{"formula": "gallium aluminum antimonide Ga3AlSb4", "sg": "#25", "xc": "r2SCAN", "remark": "doubtful", "effective mass of electrons [mₑ]": 0.04}
{"formula": "GaSbO4", "sg": "#152", "xc": "PBE0@PBE", "calculated direct band gap [eV]": 4.649}
{"formula": "GaPO4", "sg": "#82", "case": "on the lattice of AlPO4", "xc": "PBE", "c33 [GPa]": 51.29, "c44 [GPa]": 20.39, "Poisson's ratio (Voigt–Reuss–Hill average)": 0.179, "aggregate compressional wave velocity VP [km s⁻¹]": 4.242, "shear sound speed (polycrystalline) [km s⁻¹]": 2.652, "elastic Debye temperature θD [K]": 344.2}
{"formula": "HgInGaSe4", "sg": "Aem2", "xc": "PBEsol", "remark": "doubtful: the gap is so narrow that the bands may be inverted", "effective mass of electrons [mₑ]": 0.06}